First-principles data

formula	symmetry	functional	mean distance from the Br site to its first shell of neighbours [Å]
C3H9BrSn	No. 11	r²SCAN+D3(BJ)	2.587
SbOBr3	C2/m	r²SCAN+D3(BJ)	3.016